## Cd3MgO6Zn2 (Cm)
BLYP results
remark: doubtful: it includes the strain energy of another functional's geometry
E_mix (ref. MgZn5O6 and MgCd5O6, both P31m): 5.707 meV per atom